Simulation summary

Compound; Symmetry; Method; DOS within ~0.2 eV of EF [states/eV per atom]; G_VRH [GPa]; E_Hill [GPa]; Stiffness matrix element C11 [GPa]; Stiffness matrix element C12 [GPa]; Stiffness matrix element C13 [GPa]
WMoRu6; P-6m2; DFT (PBEsol); 1.000; 185.1; 468.8; 565.1; 223.9; 198.5